Task: estimate the r2SCANh result for La16In14SnRuO48 in P-1.
Answer: E_form -2.79 eV/atom

Task: estimate the r2SCAN result for Ni2Ge in P21/m.
Answer: E_form -0.24 eV/atom
In experiments on Ni2Ge (Pnma), the formation enthalpy is -26.3 kcal/mol (298 K).

Q: What does r2SCAN give for Rb3LaIrO6 in P63/mmc?
A: The E_form is -1.81 eV/atom.

Task: estimate the r2SCAN result for Ba4MnIr4Cu in P2/m.
Answer: E_form -0.22 eV/atom

Q: What does r2SCAN give for Be2PoTe in I-42d?
A: The E_form is -0.30 eV/atom.

Q: What does r2SCAN give for La3Ni4Br in R-3m?
A: The E_form is -0.66 eV/atom.

Task: estimate the r2SCAN+rVV10 result for SnTa2O6 in C2/c.
Answer: E_form -2.79 eV/atom

Task: estimate the r2SCAN result for Sc2Hf5Ti2N10 in C2/m.
Answer: E_form -1.96 eV/atom

Task: estimate the HSE06 result for zircon-type ScVO4 in I41/amd.
Answer: E_form -3.00 eV/atom

Q: What does r2SCAN+rVV10 give for MgO2 in Pa-3?
A: The E_form is -1.93 eV/atom.
Measurements on it find a formation enthalpy of -148.9 kcal/mol (298 K).

Q: What does r2SCAN+rVV10 give for SnGeAsTe in P4/mmm?
A: The E_form is 0.02 eV/atom.

Q: What does r2SCAN give for SiC2 in Pna21?
A: The E_form is 0.23 eV/atom.

Task: estimate the r2SCAN+rVV10 result for PbBi8Sc7Te24 in R3m.
Answer: E_form -0.75 eV/atom

Task: estimate the r2SCAN result for Na2LiNbSi4O12 in P21.
Answer: E_form -2.82 eV/atom

Task: estimate the r2SCAN result for TiMoTc in Cmmm.
Answer: E_form -0.36 eV/atom

Task: estimate the r2SCAN+rVV10 result for Zr3TiIn4Si6Te2 in Amm2.
Answer: E_form -0.56 eV/atom

Q: What does r2SCAN give for YCo4Ga in Cccm?
A: The E_form is -0.21 eV/atom.

Task: estimate the HSE06 result for Ca2V3O8 in C2/m.
Answer: E_form -2.86 eV/atom

Q: What does r2SCAN give for NiPd2Sn6 in P-3m1?
A: The E_form is -0.26 eV/atom.

Q: What does LDA give for LaThNiN in Cmcm?
A: The E_form is -1.00 eV/atom.

Task: estimate the r2SCAN+rVV10 result for CaY7Si8Te24 in R3.
Answer: E_form -0.85 eV/atom

Task: estimate the r2SCAN+rVV10 result for (CO2)(TeF6) in P-1.
Answer: E_form -1.98 eV/atom

Q: What does r2SCAN give for Li2Al2TiSi3O12 in P21?
A: The E_form is -3.03 eV/atom.

Task: estimate the r2SCAN result for LaPd2 in Cmcm.
Answer: E_form -0.84 eV/atom

Q: What does r2SCAN+rVV10 give for SrCrO4 in Ia-3d?
A: The E_form is -2.50 eV/atom.
In experiments on SrCrO4 (monoclinic, P21/c), the formation enthalpy is -1435 kJ/mol.

Task: estimate the r2SCAN result for Ba4Ni2Ir3In in P2/m.
Answer: E_form -0.21 eV/atom

Task: estimate the HSE06 result for tetragonal GeO2.
Answer: E_form -1.70 eV/atom
In the lab, it shows a formation enthalpy of -138.6 kcal/mol (tetragonal, 298 K).

Task: estimate the r2SCAN result for Zr2TiMoSi2 in P-4m2.
Answer: E_form -0.84 eV/atom

Task: estimate the r2SCAN+rVV10 result for SrCa2GeI2 in C2.
Answer: E_form -1.31 eV/atom

Q: What does r2SCAN give for Zr3GeO8 in I-42m?
A: The E_form is -3.27 eV/atom.

Q: What does HSE06 give for BiSbF7 in P1?
A: The E_form is -2.39 eV/atom.

Task: estimate the r2SCAN result for ScAlN2 in P3m1.
Answer: E_form -1.69 eV/atom